Calculations on orthorhombic PdIrLa (space group Imma) (+1.5% biaxial strain in the (001) plane) with vdW-DF yield a calculated band-gap energy of 0.00 eV.
Calculations on Ru3Ag2Co2 (space group C2/m) with PBEsol yield a calculated band-gap energy of 0.00 eV.